With r2SCAN, we obtain for CoNiTi₂O₆ (No. 146) (remark: not the ground state) a largest spin moment on one atom of 2.486 μB.
With LDA, we obtain for Cd₂MgZn₇Te₁₀ (No. 6) a hole mass (harmonic mean over directions) of 0.228 m_e.